harmonic transition-state theory on r2SCAN+rVV10//rev-vdW-DF2 gives the surface reaction CHCCHCO_ads → CHCCHC_ads + O_ads on single-crystal Rh(111) (remark: the same calculation in rev-vdW-DF2 missed its lab check on barriers; the slab's lower magnetic state isn't used) a decadic logarithm of the forward rate coefficient in s⁻¹ at 200 °C of -5.2, a decadic logarithm of the forward rate coefficient in s⁻¹ at 300 °C of -2.0, a decadic logarithm of the forward rate coefficient in s⁻¹ at 400 °C of 0.2, a common logarithm of the rate constant of the back reaction in s⁻¹ per site, at 300 °C and unit coverages of -1.7 and a common logarithm of the reaction probability per molecule striking the surface from the gas at 300 °C of 0.0.